With SOGGA11, we obtain for the neutral La self-interstitial in LaAu₄AgGa₂ in R3̄m, no. 166 (32-atom cell) a density of states within about 0.4 eV of the Fermi level of 0.411 states/eV per atom. Calculations on a neutral H interstitial in Ti2WMoS8 in Imm2 (24-atom cell) with rVV10 (remark: doubtful: the average over energy may be far from the value at the Fermi level itself, and can even change the other way) yield a density of states within about 0.4 eV of the Fermi level of 0.290 states/eV per atom. Calculations on substitutional Mn on the Co site in RhCoZnSn in F4̄3m, no. 216 (25% Mn) with PBEsol+SOC (remark: doubtful) yield a density of states within about 0.4 eV of the Fermi level of 0.569 states/eV per atom, a net spin moment of the cell of 0.004 μB, a largest spin moment on one atom of 2.582 μB and a largest orbital moment on one atom, in size of 0.049 μB. Calculations on substitutional Zr on the Sc site (8-fold site) in Sc₄IrPt₂Zn in R3̄m, no. 166 (1 in 16) with r2SCAN+SOC yield a density of states within about 0.4 eV of the Fermi level of 0.548 states/eV per atom. With TM, we obtain for a neutral Mg-on-Si antisite defect (9-fold site) in MgScPt₄Si₂ in Amm2, no. 38 (24-atom cell) a density of states within about 0.4 eV of the Fermi level of 0.331 states/eV per atom. With MVS, we obtain for substitutional Rh on the Ir site in CrIr in P6̄m2, no. 187 (1 in 18) a density of states within about 0.4 eV of the Fermi level of 0.947 states/eV per atom. Calculations on Sb substituting for S (site 1 of 7) in Ta2Sn2S7Se in P3m1 (1 in 28) with HSEsol yield a density of states within about 0.4 eV of the Fermi level of 0.279 states/eV per atom. With HISS, we obtain for substitutional Mo on the Ta site in Ta₄V₃Rh in P4/mmm, no. 123 (1 in 16) a density of states within about 0.4 eV of the Fermi level of 0.756 states/eV per atom. With r2SCAN meta-GGA, we obtain for ordered In₀.₂₅Ga₀.₅Al₀.₂₅As in C2/m, no. 12 a density of states within about 0.4 eV of the Fermi level of 0.344 states/eV per atom. With HSE06 hybrid DFT, we obtain for substitutional S on the Se site in Ni₃In₂Se₂ shandite (1 in 8) a density of states within about 0.4 eV of the Fermi level of 0.304 states/eV per atom. Calculations on a neutral F interstitial in AgTeF6 in Fm-3m (32-atom cell) with r2SCAN meta-GGA yield a density of states within about 0.4 eV of the Fermi level of 0.385 states/eV per atom. With r2SCAN meta-GGA, we obtain for a neutral Pt-site vacancy (site 1 of 3) in Ba₂Pt₄Ga₃Sn in P4̄m2, no. 115 (30-atom cell) a density of states within about 0.4 eV of the Fermi level of 0.472 states/eV per atom.